WMgSr₂S₆ [#87]; PET-OMAD-S (machine-learned potential); elastic stiffness constant C11 95.52 GPa; elastic stiffness constant C12 44.14 GPa; elastic stiffness constant C13 51.80 GPa; elastic stiffness constant C33 112.2 GPa; elastic stiffness constant C44 -12.49 GPa
Pt₂CoFe [#225]; MACE-MPA-0 (machine-learned potential) (remark: not the ground state); elastic stiffness constant C11 109.4 GPa; elastic stiffness constant C12 246.9 GPa; elastic stiffness constant C44 122.8 GPa
AlCu₂Pt [#160]; PET-OMat-S (machine-learned potential); elastic stiffness constant C11 248.0 GPa; elastic stiffness constant C12 132.6 GPa; elastic stiffness constant C13 102.5 GPa; elastic stiffness constant C33 274.6 GPa; elastic stiffness constant C44 27.20 GPa
L10 FeNi; DFT-LDA; elastic stiffness constant C11 436.7 GPa; elastic stiffness constant C12 77.91 GPa; elastic stiffness constant C13 203.4 GPa; elastic stiffness constant C33 385.9 GPa; elastic stiffness constant C44 171.8 GPa; Poisson's ratio (Voigt–Reuss–Hill average) 0.294
AlZr₃Ta₂ [#155]; PET-OMat-S (machine-learned potential); elastic stiffness constant C11 43.70 GPa; elastic stiffness constant C12 204.2 GPa; elastic stiffness constant C13 82.30 GPa; elastic stiffness constant C33 211.2 GPa; elastic stiffness constant C44 24.21 GPa
Sn₂CuCdO₆ [#146]; DFT (PBE) (remark: doubtful: the cell is unstable against strain in DFT); elastic stiffness constant C11 202.4 GPa; elastic stiffness constant C12 166.8 GPa; elastic stiffness constant C13 81.25 GPa; elastic stiffness constant C33 161.8 GPa; elastic stiffness constant C44 -55.06 GPa
Ni3ZnO4 [Pm-3n]; SevenNet-0 (machine-learned potential); elastic stiffness constant C11 187.1 GPa; elastic stiffness constant C12 60.19 GPa; elastic stiffness constant C44 -7.22 GPa
AuNa₂KO₂ [#107]; r2SCAN meta-GGA; elastic stiffness constant C11 77.42 GPa; elastic stiffness constant C12 16.74 GPa; elastic stiffness constant C13 37.36 GPa; elastic stiffness constant C33 61.78 GPa; elastic stiffness constant C44 -2.17 GPa
InMnGdO₄ [#107]; PET-OMat-S (machine-learned potential); elastic stiffness constant C11 198.8 GPa; elastic stiffness constant C12 173.1 GPa; elastic stiffness constant C13 27.43 GPa; elastic stiffness constant C33 129.5 GPa; elastic stiffness constant C44 -197.0 GPa
CuGaO₂ (copper gallium oxide) [#194], in the unit cell of CuInO₂; DFT (PBEsol); elastic stiffness constant C11 40.65 GPa; elastic stiffness constant C12 50.88 GPa; elastic stiffness constant C13 26.58 GPa; elastic stiffness constant C33 249.8 GPa; elastic stiffness constant C44 35.74 GPa
SnNaSb [#129]; DFT (PBEsol); elastic stiffness constant C11 39.41 GPa; elastic stiffness constant C12 21.73 GPa; elastic stiffness constant C13 19.73 GPa; elastic stiffness constant C33 33.28 GPa; elastic stiffness constant C44 3.23 GPa
SnKPBr₂ [#187]; PW91; elastic stiffness constant C11 24.53 GPa; elastic stiffness constant C12 27.66 GPa; elastic stiffness constant C13 11.90 GPa; elastic stiffness constant C33 51.83 GPa; elastic stiffness constant C44 6.48 GPa
Ta (tantalum) [#225]; DFT (PBE) (remark: doubtful: the cell is unstable against strain in DFT); elastic stiffness constant C11 114.4 GPa; elastic stiffness constant C12 228.9 GPa; elastic stiffness constant C44 61.81 GPa
Cu₂Co [#225]; EAM (force field); elastic stiffness constant C11 109.6 GPa; elastic stiffness constant C12 121.8 GPa; elastic stiffness constant C44 -26.60 GPa
ordered CuS₀.₅Se₀.₅ [#187]; MACE-MPA-0 (machine-learned potential) (remark: doubtful: it relaxed to a cell whose proportions differ from the given one's by over 8%); elastic stiffness constant C11 108.3 GPa; elastic stiffness constant C12 94.27 GPa; elastic stiffness constant C13 74.69 GPa; elastic stiffness constant C33 109.8 GPa; elastic stiffness constant C44 -3.84 GPa
Ni₂PdHfGe₂ [#99]; SevenNet-l3i5 (machine-learned potential); elastic stiffness constant C11 194.6 GPa; elastic stiffness constant C12 132.3 GPa; elastic stiffness constant C13 153.1 GPa; elastic stiffness constant C33 244.9 GPa; elastic stiffness constant C44 -12.03 GPa
WGeNi [#107]; SevenNet-l3i5 (machine-learned potential); elastic stiffness constant C11 364.6 GPa; elastic stiffness constant C12 191.2 GPa; elastic stiffness constant C13 227.8 GPa; elastic stiffness constant C33 280.1 GPa; elastic stiffness constant C44 -62.08 GPa
Cd (cadmium) [#225]; PET-OMAD-S (machine-learned potential); elastic stiffness constant C11 88.28 GPa; elastic stiffness constant C12 46.18 GPa; elastic stiffness constant C44 -4.99 GPa
δ-hafnium dihydride; PET-OMat-S (machine-learned potential) (remark: doubtful: the cell is unstable against strain in DFT); elastic stiffness constant C11 77.63 GPa; elastic stiffness constant C12 158.2 GPa; elastic stiffness constant C44 -18.11 GPa
AuSbTe2 [R-3m]; MACE-MPA-0 (machine-learned potential); elastic stiffness constant C11 65.11 GPa; elastic stiffness constant C12 46.06 GPa; elastic stiffness constant C13 40.97 GPa; elastic stiffness constant C33 76.61 GPa; elastic stiffness constant C44 4.72 GPa
Ag [Im-3m]; PET-OMat-S (machine-learned potential); elastic stiffness constant C11 84.33 GPa; elastic stiffness constant C12 90.93 GPa; elastic stiffness constant C44 51.02 GPa
Bi₄KO₆I [#191]; MACE-MPA-0 (machine-learned potential); elastic stiffness constant C11 62.06 GPa; elastic stiffness constant C12 28.83 GPa; elastic stiffness constant C13 11.43 GPa; elastic stiffness constant C33 39.63 GPa; elastic stiffness constant C44 -0.89 GPa
Cu2NiPb [Fm-3m]; SevenNet-l3i5 (machine-learned potential); elastic stiffness constant C11 79.67 GPa; elastic stiffness constant C12 104.4 GPa; elastic stiffness constant C44 26.36 GPa
ordered NaTa₀.₅Nb₀.₅O₃ [#148]; SevenNet-0 (machine-learned potential) (remark: doubtful: the cell is unstable against strain in DFT); elastic stiffness constant C11 230.9 GPa; elastic stiffness constant C12 79.44 GPa; elastic stiffness constant C13 83.76 GPa; elastic stiffness constant C33 222.9 GPa; elastic stiffness constant C44 -7.68 GPa